the reaction Ru(hfac)(CO)2* → Ru(hfac)(CO)* + CO* on Ru(0001), hfac: hexafluoroacetylacetonate by r²SCAN+rVV10//rev-vdW-DF2 (remark: this method puts whole depositions too far uphill) → reaction energy relative to isolated adsorbed species, without coadsorbate interactions 0.12 eV
reaction MoHCp(CO)3* → MoHCp(CO)2* + CO* on Mo(110) by r²SCAN+rVV10//rev-vdW-DF2 (remark: this method puts whole depositions too far uphill) → reaction energy relative to isolated adsorbed species, without coadsorbate interactions -0.73 eV